First-principles data

With r2SCAN + spin-orbit coupling, we obtain for negative charge carriers (e⁻) in hexagonal Ba3SbBO3 (P63/mmc, no. 194) a S (300 K, doping 1e+21 cm⁻³) of -99 μV/K.
Calculations on positive charge carriers (holes) in triclinic C18H24CdN10O6 (P-1, no. 2) with r2SCAN + spin-orbit coupling (remark: The holes are so heavy that they may hop rather than move in bands, which the calculation assumes) yield a S (300 K, doping 1e+21 cm⁻³) of 79 μV/K.
With HSE06 + spin-orbit coupling, we obtain for negative charge carriers (e⁻) in orthorhombic Ag3VSe2S2 (Cmm2, no. 35) (remark: The electrons are so heavy that they may hop rather than move in bands, which the calculation assumes) a S (300 K, doping 1e+18 cm⁻³) of -782 μV/K, a S (300 K, doping 1e+19 cm⁻³) of -584 μV/K, a S (300 K, doping 1e+20 cm⁻³) of -388 μV/K and a S (300 K, doping 1e+21 cm⁻³) of -204 μV/K.
Calculations on positive charge carriers (holes) in double perovskite Ba2LuNbO6 with HSE06 + spin-orbit coupling yield a S (300 K, doping 1e+18 cm⁻³) of 759 μV/K, a S (300 K, doping 1e+19 cm⁻³) of 560 μV/K, a S (300 K, doping 1e+20 cm⁻³) of 364 μV/K and a S (300 K, doping 1e+21 cm⁻³) of 177 μV/K.
With HSE06 + spin-orbit coupling, we obtain for positive charge carriers (holes) in 27R-SiC a S (300 K, doping 1e+21 cm⁻³) of 65 μV/K.
Calculations on negative charge carriers (e⁻) in hexagonal LaZnSn intermetallic (P63/mmc, no. 194) with r2SCAN + spin-orbit coupling (remark: The undoped crystal's own electrons and holes change the coefficient by 10 μV/K or more up to 10²¹ per cm³ at 300 K, up to 10²¹ at 600 K and up to 10²¹ at 900 K, and the second set's often at heavier doping and lower temperature too. Those values hang on the overlap, and on giving electrons and holes the same relaxation time. r2SCAN can close a real gap. HSE06 gives these bands no gap) yield a S (300 K, doping 1e+21 cm⁻³) of -19 μV/K.
With HSE06 + spin-orbit coupling, we obtain for positive charge carriers (holes) in tetragonal barium calcium bismuth selenide Ba2Ca2Bi2Se (I4/mmm, no. 139) a S (300 K, doping 1e+21 cm⁻³) of 9 μV/K.
With HSE06 + spin-orbit coupling, we obtain for holes in LiHC2O2 (P-1) a S (300 K, doping 1e+18 cm⁻³) of 726 μV/K, a S (300 K, doping 1e+19 cm⁻³) of 527 μV/K, a S (300 K, doping 1e+20 cm⁻³) of 329 μV/K and a S (300 K, doping 1e+21 cm⁻³) of 129 μV/K.
With r2SCAN + spin-orbit coupling, we obtain for negative charge carriers (e⁻) in fibrous red phosphorus (P) a S (300 K, doping 1e+21 cm⁻³) of -74 μV/K.
Calculations on positive charge carriers (holes) in trigonal barium calcium bismuth oxide Ba3CaBi2O9 (P-3m1, no. 164) with HSE06 + spin-orbit coupling yield a S (300 K, doping 1e+18 cm⁻³) of 744 μV/K, a S (300 K, doping 1e+19 cm⁻³) of 546 μV/K, a S (300 K, doping 1e+20 cm⁻³) of 350 μV/K and a S (300 K, doping 1e+21 cm⁻³) of 167 μV/K.
With r2SCAN + spin-orbit coupling, we obtain for negative charge carriers (e⁻) in monoclinic Sb2Te5 (C2/m, no. 12) (remark: The undoped crystal's own electrons and holes change the coefficient by 10 μV/K or more up to 10¹⁹ per cm³ at 600 K and up to 10¹⁹ at 900 K, and the second set's often at heavier doping and lower temperature too. Those values hang on the gap, and on giving electrons and holes the same relaxation time. r2SCAN usually makes a gap too narrow. HSE06 gives these bands a gap of 0.49 eV) a S (300 K, doping 1e+21 cm⁻³) of -36 μV/K.
Calculations on electrons in Re2SbO6 (C2/c) with HSE06 + spin-orbit coupling yield a S (300 K, doping 1e+18 cm⁻³) of -5 μV/K, a S (300 K, doping 1e+19 cm⁻³) of -5 μV/K, a S (300 K, doping 1e+20 cm⁻³) of -6 μV/K and a S (300 K, doping 1e+21 cm⁻³) of -6 μV/K.
Calculations on electrons in BiSbTe3 (P2/m) with r2SCAN + spin-orbit coupling (remark: The undoped crystal's own electrons and holes change the coefficient by 10 μV/K or more up to 10¹⁹ per cm³ at 300 K, up to 10¹⁹ at 600 K and up to 10²⁰ at 900 K, and the second set's often at heavier doping and lower temperature too. Those values, of which some even have their sign reversed, hang on the gap, and on giving electrons and holes the same relaxation time. r2SCAN usually makes a gap too narrow. HSE06 gives these bands a gap of 0.12 eV) yield a S (300 K, doping 1e+18 cm⁻³) of -15 μV/K.
Calculations on positive charge carriers (holes) in tetragonal HfCuSiAs (P4/nmm, no. 129) with r2SCAN + spin-orbit coupling (remark: The undoped crystal's own electrons and holes change the coefficient by 10 μV/K or more up to 10²¹ per cm³ at 300 K, up to 10²¹ at 600 K and up to 10²¹ at 900 K, and the second set's often at heavier doping and lower temperature too. Those values, of which some even have their sign reversed, hang on the overlap, and on giving electrons and holes the same relaxation time. r2SCAN can close a real gap) yield a S (300 K, doping 1e+18 cm⁻³) of -5 μV/K.
Calculations on holes in LaCuSi (P63/mmc) with r2SCAN + spin-orbit coupling (remark: The undoped crystal's own electrons and holes change the coefficient by 10 μV/K or more up to 10²¹ per cm³ at 300 K, up to 10²¹ at 600 K and up to 10²¹ at 900 K, and the second set's often at heavier doping and lower temperature too. Those values, of which some even have their sign reversed, hang on the overlap, and on giving electrons and holes the same relaxation time. r2SCAN can close a real gap. HSE06 gives these bands no gap) yield a S (300 K, doping 1e+18 cm⁻³) of -9 μV/K, a S (300 K, doping 1e+19 cm⁻³) of -9 μV/K, a S (300 K, doping 1e+20 cm⁻³) of -9 μV/K and a S (300 K, doping 1e+21 cm⁻³) of -2 μV/K.
Calculations on negative charge carriers (e⁻) in monoclinic barium gallium antimonide Ba3Ga2Sb4 (C2/m, no. 12) with HSE06 + spin-orbit coupling yield a S (300 K, doping 1e+18 cm⁻³) of -9 μV/K and a S (300 K, doping 1e+19 cm⁻³) of -9 μV/K.